HCOOH(a) → COOH(a) + H(a) on the Mo(110) surface with a preadsorbed iodine density of 5.3 atoms/nm², slab cell with a surface area of 1.12 nm²; harmonic transition-state theory on optB88-vdW//rev-vdW-DF2 (remark: the same calculation in rev-vdW-DF2 missed its lab check on clean surfaces' barriers; the barrier may be too high, as the path starts above the reactants' lowest state; the layer rearranges into a higher form than its reference, and a lower one may exist; any barrier to entering the layer is left out); log₁₀ of the reaction probability per gas-surface collision at 300 °C, without blocking by the layer -0.6
reaction AlH3(N(CH3)3)* → AlH3* + N(CH3)3* on Al-terminated θ-CuAl2(001) precovered with 2.2 hfac per nm², 1.83 nm² cell, hfac: hexafluoroacetylacetonate; harmonic transition-state theory on RPBE//rev-vdW-DF2 (remark: the layer has a lower arrangement that the search missed; the surface itself rearranges; counts from the reactant's rearranged layer; the search may have missed a lower arrangement of the layer; no saddle, and the path may rise further; may be too fast, as any rise to the separated fragments isn't counted); log₁₀ of the reaction probability per gas-surface collision at 300 °C, without blocking by the layer -3.9
reaction Ir(EtCp)(chd)* → Ir(chd)* + (EtCp)* on Ir(211) precovered with 7.7 O per nm², 1.82 nm² cell, chd: 1,3-cyclohexadiene; harmonic transition-state theory on rev-vdW-DF2 (remark: this method missed its lab check on clean surfaces' barriers; the barrier may be too high, as the path starts above the reactants' lowest state; may be too fast, as any rise to the separated fragments isn't counted); log₁₀ of the reaction probability per gas-surface collision at 300 °C, without blocking by the layer 0.0
reaction Al(N(CH3)2)3* → Al(N(CH3)2)2* + N(CH3)2* on Al/Sc-terminated Al3Sc(111) precovered with 2.0 acac per nm², 2.03 nm² cell, acac: acetylacetonate; harmonic transition-state theory on RPBE//rev-vdW-DF2 (remark: may be too fast, as any rise to the separated fragments isn't counted); log₁₀ of the reaction probability per gas-surface collision at 300 °C, without blocking by the layer -17.1
reaction Ti(N(CH3)2)2Cl2* → Ti(CH3NCH2)(N(CH3)2)Cl2* + H* on Al-terminated Al3Ti(110) precovered with 17.1 Al per nm², slab cell with a surface area of 1.4 nm²; harmonic transition-state theory on RPBE//rev-vdW-DF2 (remark: may be too fast, as any rise to the separated fragments isn't counted); common logarithm of the reaction probability per molecule striking the surface from the gas at 300 °C -20.2
dissociation of adsorbed Ta(CH3)3Cl2 into Ta(CH2)(CH3)2Cl2* and H* on Si-terminated TaSi2(10-12) bearing 6.5 CH3 per nm², slab cell with a surface area of 1.53 nm²; harmonic transition-state theory on RPBE//rev-vdW-DF2 (remark: the surface itself rearranges; the layer rearranges into a higher form than its reference, and a lower one may exist; a lower path, on which other bonds change too, may exist; may be too fast, as any rise to the separated fragments isn't counted); log₁₀ of the reaction probability per gas-surface collision at 300 °C, without blocking by the layer -46.6
elementary step Si2Cl6(ads) → SiCl2SiCl3(ads) + Cl(ads) on CO-precovered (3.8 nm⁻²) δ-Ni2Si(100) with Ni termination, indexed in the b < a < c setting, slab cell with a surface area of 1.05 nm²; harmonic transition-state theory on optB88-vdW//rev-vdW-DF2 (remark: the same calculation in rev-vdW-DF2 missed its lab check on clean surfaces' barriers; the layer rearranges into a higher form than its reference, and a lower one may exist; any barrier to entering the layer is left out; DFT didn't follow the whole path; may be too fast, as any rise to the separated fragments isn't counted); log₁₀ of the reaction probability per gas-surface collision at 300 °C, without blocking by the layer -2.0
the reaction SiH4* → SiH3* + H* on Si-terminated tetragonal MoSi2(112) precovered with 4.0 PF3 per nm², 1.24 nm² cell; harmonic transition-state theory on rev-vdW-DF2 (remark: this method missed its lab check on clean surfaces' barriers; the layer has a lower arrangement that the search missed; the surface itself rearranges; counts from the reactant's rearranged layer; the top may be too high, as its layer is in a higher form than the reactant's; the search may have missed a lower arrangement of the layer); log₁₀ of the reaction probability per gas-surface collision at 300 °C, without blocking by the layer -6.8
reaction N2H4* → 2 NH2* on Rh(111) precovered with 1.3 hfac per nm², 1.57 nm² cell, hfac: hexafluoroacetylacetonate; harmonic transition-state theory on r2SCAN+rVV10//rev-vdW-DF2 (remark: the same calculation in rev-vdW-DF2 missed its lab check on clean surfaces' barriers; any barrier to entering the layer is left out; the slab's lower magnetic state isn't used); log₁₀ of the reaction probability per gas-surface collision at 300 °C, without blocking by the layer 0.0
Cl loss from adsorbed Al(CH3)Cl2 to give Al(CH3)Cl* and Cl* on Al/Co-terminated CoAl(110) with 13.2 atoms/nm² of predeposited Al, slab cell with a surface area of 0.91 nm²; harmonic transition-state theory on rev-vdW-DF2 (remark: this method missed its lab check on clean surfaces' barriers; the saddle has no imaginary mode on a rigid slab; may be too fast, as any rise to the separated fragments isn't counted; a reactant or product has no intact minimum; further bonds break past the saddle); common logarithm of the reaction probability per molecule striking the surface from the gas at 300 °C 0.0
elementary step Si3H8* → SiH3SiH2SiH2* + H* on the F-precovered (10.1 per nm²) Si-terminated RhSi(011) surface of MnP type, axes b < a < c, slab cell with a surface area of 1.58 nm²; harmonic transition-state theory on r2SCAN+rVV10//rev-vdW-DF2 (remark: the same calculation in rev-vdW-DF2 missed its lab check on clean surfaces' barriers; the layer has a lower arrangement that the search missed; the surface itself rearranges; counts from the reactant's rearranged layer; may include a further rebuilding of the surface; a lower path, on which other bonds change too, may exist; the barrier may be too low, as DFT didn't follow the whole path; any barrier to entering the layer is left out; DFT didn't follow the whole path); log₁₀ of the reaction probability per gas-surface collision at 300 °C, without blocking by the layer 0.0
the reaction AlI3* → AlI2* + I* on Al/Ni-terminated NiAl(110) precovered with 2.4 dmap per nm², 1.64 nm² cell, dmap: 1-dimethylamino-2-propoxide; harmonic transition-state theory on r2SCAN+rVV10//rev-vdW-DF2 (remark: the same calculation in rev-vdW-DF2 missed its lab check on clean surfaces' barriers; the layer has a lower arrangement that the search missed; the saddle has no imaginary mode on a rigid slab; any barrier to entering the layer is left out; may be too fast, as any rise to the separated fragments isn't counted); log₁₀ of the reaction probability per gas-surface collision at 300 °C, without blocking by the layer 0.0
the reaction Ru(tmm)(CO)3* → Ru(CH2C(CH)CH2)(CO)3* + H* on Al-terminated RuAl(100) precovered with 16.1 H per nm², 1.61 nm² cell, tmm: trimethylenemethane; harmonic transition-state theory on r2SCAN+rVV10//rev-vdW-DF2 (remark: the same calculation in rev-vdW-DF2 missed its lab check on clean surfaces' barriers; any barrier to entering the layer is left out; may be too fast, as any rise to the separated fragments isn't counted); log₁₀ of the reaction probability per gas-surface collision at 300 °C, without blocking by the layer 0.0
Al(CH3)2Cl* → Al(CH3)2* + Cl* on Ir-precovered Al/Ir-terminated IrAl(110) (15.6 Ir/nm²), slab cell with a surface area of 1.02 nm²; harmonic transition-state theory on RPBE//rev-vdW-DF2 (remark: the barrier may be far too high, as the path may not begin at the reactant's lowest pose; may be too fast, as any rise to the separated fragments isn't counted); common logarithm of the reaction probability per molecule striking the surface from the gas at 300 °C 0.0
the reaction IrF6* → IrF5* + F* on Si-terminated IrSi(011) (axes b < a < c) precovered with 7.6 I per nm², 1.57 nm² cell; harmonic transition-state theory on optB88-vdW//rev-vdW-DF2 (remark: the same calculation in rev-vdW-DF2 missed its lab check on clean surfaces' barriers; the layer rearranges into a higher form than its reference, and a lower one may exist; any barrier to entering the layer is left out; may be too fast, as any rise to the separated fragments isn't counted); log₁₀ of the reaction probability per gas-surface collision at 300 °C, without blocking by the layer 0.0
dissociation of adsorbed Ti(N(CH3)2)4 into Ti(N(CH3)2)3* plus N(CH3)2* on C54-structured TiSi2(111), Si-terminated, preloaded with 13.2 H per square nanometre, slab cell with a surface area of 1.82 nm²; harmonic transition-state theory on rev-vdW-DF2 (remark: this method missed its lab check on clean surfaces' barriers; the layer has a lower arrangement that the search missed; the surface itself rearranges; counts from the reactant's rearranged layer; the top may be too high, as its layer is in a higher form than the reactant's; the search may have missed a lower arrangement of the layer; may include a further rebuilding of the surface; any barrier to entering the layer is left out; may be too fast, as any rise to the separated fragments isn't counted); log₁₀ of the reaction probability per gas-surface collision at 300 °C, without blocking by the layer -9.2
SiH3N(CH3)2* → SiH2N(CH3)2* + H* over RuSi(110) in the CsCl structure type, Ru/Si-terminated, carrying 6.2 CO/nm², slab cell with a surface area of 0.97 nm²; harmonic transition-state theory on r2SCAN+rVV10//rev-vdW-DF2 (remark: the same calculation in rev-vdW-DF2 missed its lab check on clean surfaces' barriers; the surface itself rearranges; may be too fast, as any rise to the separated fragments isn't counted); log₁₀ of the reaction probability per gas-surface collision at 300 °C, without blocking by the layer 0.0
reaction Co(iPr-amd)2* → Co(CH3CH(CH3)NC(CH3)NC(CH3)CH3)(iPr-amd)* + H* on Co/Si-terminated CoSi(100) precovered with 2.6 CH3 per nm², 1.56 nm² cell, iPr-amd: N,N'-diisopropylacetamidinate; harmonic transition-state theory on RPBE//rev-vdW-DF2 (remark: the barrier may be far too high, as the path may not begin at the reactant's lowest pose; may be too fast, as any rise to the separated fragments isn't counted; may be bound too weakly, as this method favours another spin); log₁₀ of the reaction probability per gas-surface collision at 300 °C, without blocking by the layer -26.7
elementary step SiCl3OH* → SiCl2OH* + Cl* on the Si termination of Mo3Si(110) at 11.8 nm⁻² O precoverage, slab cell with a surface area of 1.35 nm²; harmonic transition-state theory on rev-vdW-DF2 (remark: this method missed its lab check on clean surfaces' barriers; the layer has a lower arrangement that the search missed; the surface itself rearranges); log₁₀ of the reaction probability per gas-surface collision at 300 °C, without blocking by the layer -8.5
the reaction SiH3CH3* → CH3* + SiH3* on Si-terminated CoSi2(111) precovered with 2.7 Me-amd per nm², 1.49 nm² cell, Me-amd: N,N'-dimethylacetamidinate; harmonic transition-state theory on rev-vdW-DF2 (remark: this method missed its lab check on clean surfaces' barriers; the layer has a lower arrangement that the search missed; counts from the reactant's rearranged layer; the top may be too high, as its layer is in a higher form than the reactant's; the barrier may be too low, as DFT didn't follow the whole path); log₁₀ of the reaction probability per gas-surface collision at 300 °C, without blocking by the layer -16.0
dissociation of adsorbed SiH2I2 into SiH2I* and I* on Si-terminated NiSi2(111) bearing 1.7 PF3 per nm², slab cell with a surface area of 1.15 nm²; harmonic transition-state theory on optB88-vdW//rev-vdW-DF2 (remark: the same calculation in rev-vdW-DF2 missed its lab check on clean surfaces' barriers; any barrier to entering the layer is left out; only an estimate, as no saddle converged); log₁₀ of the reaction probability per gas-surface collision at 300 °C, without blocking by the layer 0.0
the reaction H2* → 2 H* on Si-terminated tetragonal WSi2(112) precovered with 9.6 N per nm², 1.24 nm² cell; harmonic transition-state theory on RPBE//rev-vdW-DF2 (remark: the layer has a lower arrangement that the search missed; the surface itself rearranges; counts from the reactant's rearranged layer; the top may be too high, as its layer is in a higher form than the reactant's; may include a further rebuilding of the surface); log₁₀ of the reaction probability per gas-surface collision at 300 °C, without blocking by the layer -16.0
dissociation of adsorbed CH3CH2I into adsorbed CH3CHI and H on CH3-precovered Ru(0001) (5.9 CH3 per nm²), slab cell with a surface area of 1.02 nm²; harmonic transition-state theory on optB88-vdW//rev-vdW-DF2 (remark: the same calculation in rev-vdW-DF2 missed its lab check on clean surfaces' barriers; the barrier may be too high, as the path starts above the reactants' lowest state; any barrier to entering the layer is left out); log₁₀ of the reaction probability per gas-surface collision at 300 °C, without blocking by the layer -3.6
reaction Ni(CH2CHCH2)(Cp)* → Ni(cyclo[CCHCHCHCH])(CH2CHCH2)* + H* on Ni/Si-terminated NiSi(111) precovered with 2.6 N(CH3)2 per nm², slab cell with a surface area of 1.16 nm²; harmonic transition-state theory on RPBE//rev-vdW-DF2 (remark: the barrier may be too high, as the path starts above the reactants' lowest state; the layer rearranges into a higher form than its reference, and a lower one may exist; any barrier to entering the layer is left out; may be too fast, as any rise to the separated fragments isn't counted); log₁₀ of the reaction probability per gas-surface collision at 300 °C, without blocking by the layer -26.2